Calculated properties

PtPdAs4 (P21/c); LAK (remark: doubtful: it includes the strain energy of another functional's geometry); energy of mixing from PtAs2 and PdAs2 in the Pa-3 structure 1.247 meV/atom